At the HSE06 at r²SCAN's lattice level, a B interstitial defect (B_{i}) in alpha-quartz SiO2 (C1-symmetric defect with net charge -1) shows a bond length r(B–O) in the defect centre of 1.308 Å.

According to PBEsol at r²SCAN's lattice, the vacancy–B complex (Vac_{Be}–B_{Be}) in wurtzite BeO [No. 186] (C1-symmetric defect with net charge +1) has a defect bond length d_B-O (shortest) of 1.429 Å.

According to PBEsol at r²SCAN's lattice, the O–B complex (O_{i}–B_{C}) in 4H-SiC (4H, q = +1, Cs symmetry) has a bond length r(B–O) in the defect centre of 1.386 Å.